InGa5Al4P6Sb4 (space group Cm) by DFT-HSE06 (remark: doubtful: it includes the strain energy of another functional's geometry) => E_mix (ref. In3Al2P3Sb2 and Ga3Al2P3Sb2, both R3m) -2.403 meV per atom